Simulation summary

formula  space group  case  theory  remark  a_iso(²⁷Al) [MHz]  ²⁷Al dipolar hyperfine coupling b (A∥ = a_iso + 2b) [MHz]
α-Al2O3  R-3c  F on O's site next to N on O's site, charge -1, spin 1/2, about C1 symmetry, nucleus: Al with 5 O at 1.87 to 2.11 Å, with the most spin  PBEsol on HSE06 geometries  this charge is never the stable one; the isotropic part lacks core polarization  1263  24.5
AlN  -  Co_Al center, charge 0, spin 2, about Cs symmetry, nucleus: Al with 4 N at 1.89 to 1.91 Å, 3.06 Å from the atom with the most spin  DD-PBE0 on HSE06 geometries  the isotropic part lacks core polarization  3.34  0.87